Calculated properties

With r2SCAN meta-GGA, we obtain for the Pd-Au-Ga compound PdAuGa2 (P21/m, monoclinic) a mean Pd Bader volume of 17.3 Å³, a mean Au Bader volume of 20.1 Å³ and a mean Ga Bader volume of 13.3 Å³.